First-principles data

When As1 Pd2 Y5 (space group I4/mcm) is calculated with r2SCAN meta-GGA, the C11 is 107 GPa, the C12 is 49.4 GPa, the C13 is 68.8 GPa, the C33 is 72.4 GPa, the C44 is 40.3 GPa and the C66 is 28.5 GPa.

When C18H32N8O2 (space group P-1) is calculated with r²SCAN+rVV10, the C45 is -0.9 GPa, the C46 is 0.4 GPa and the C56 is -0.4 GPa.

We ran r2SCAN meta-GGA on Li6 O6 U1 (space group R-3m) and found that its C11 is 149 GPa, its C12 is 62.4 GPa, its C13 is 42.3 GPa, its C33 is 163 GPa, its C44 is 41.6 GPa and its C14 is 18.4 GPa.

We ran r2SCAN meta-GGA on Ca1 Nb2 O9 Sr3 (space group P21/c) and found that its C46 is -3.4 GPa.

We ran r²SCAN+rVV10 on C6H16O4SSn (space group P-1) and found that its C11 is 18.5 GPa, its C12 is 4.2 GPa, its C13 is 4.3 GPa, its C22 is 34.7 GPa, its C23 is 11.6 GPa and its C33 is 22.2 GPa.

When BaCa7Mg5 (space group Imm2) is calculated with r2SCAN meta-GGA, the C11 is 39.3 GPa, the C12 is 15.3 GPa, the C13 is 11.5 GPa, the C22 is 41.7 GPa, the C23 is 7.6 GPa and the C33 is 46.4 GPa.

We ran r2SCAN meta-GGA on M-fergusonite ErNbO4 and found that its C46 is -1.3 GPa.

We ran r²SCAN+U on F6 Mn1 Si1 (space group P21/c) and found that its C11 is 51.8 GPa, its C12 is 28.2 GPa, its C13 is -17.6 GPa, its C22 is 71.7 GPa, its C23 is -1.6 GPa and its C33 is 120 GPa.

When Cl6 Pb1 Rb2 (space group Fm-3m) is calculated with r²SCAN+rVV10, the C11 is 26.0 GPa, the C12 is 14.0 GPa and the C44 is 12.2 GPa.

When ordered RbSbSe1.5S0.5 (space group P1) is calculated with r²SCAN+rVV10, the C45 is 5.4 GPa, the C46 is -0.8 GPa and the C56 is -0.7 GPa.

When La2 Pd3 Si2 (space group C2/m) is calculated with r2SCAN meta-GGA, the C11 is 145 GPa, the C12 is 83.9 GPa, the C13 is 45.3 GPa, the C22 is 148 GPa, the C23 is 66.4 GPa and the C33 is 190 GPa.

When Lu1 O3 Ti1 (space group Cc) is calculated with r²SCAN+U, the C11 is 254 GPa, the C12 is 103 GPa, the C13 is 129 GPa, the C22 is 243 GPa, the C23 is 127 GPa and the C33 is 307 GPa.

When Ag2 La1 Zn1 (space group C2/c) is calculated with r2SCAN meta-GGA (remark: elastically unstable), the C44 is -7.5 GPa, the C55 is 25.6 GPa, the C66 is 25.2 GPa, the C15 is 0.0 GPa, the C25 is 10.8 GPa and the C35 is -10.6 GPa.

When Al4 O7 Zn1 (space group C2/c) is calculated with r2SCAN meta-GGA, the C46 is 20.9 GPa.

We ran r2SCAN meta-GGA on Hg2P2O7·2H2O (space group P-1) and found that its C45 is 0.0 GPa, its C46 is 0.0 GPa and its C56 is 3.3 GPa.

We ran r2SCAN meta-GGA on Ga1 Ni1 Rh3 (space group Cmcm) and found that its C11 is 327 GPa, its C12 is 207 GPa, its C13 is 154 GPa, its C22 is 263 GPa, its C23 is 208 GPa and its C33 is 330 GPa.